DFT results

Tl2HgSnSe4 in I-42m, temperature: 300, carriers: holes, doping: 19 by strained cells' stresses (r²SCAN+rVV10) -> AMSET input longitudinal modulus 51 GPa